InAl<sub>2</sub>NAs<sub>2</sub> in P3m1, (11-20) facet, 3.9 Å thick film | TASK | electron affinity χ 2.70 eV
HfPd<sub>2</sub>In in P4/mmm, neutral Pd monovacancy, supercell of 32 atoms | GGA-PBEsol | DOS near E<sub>F</sub> (about ±0.4 eV) 0.520 states/eV per atom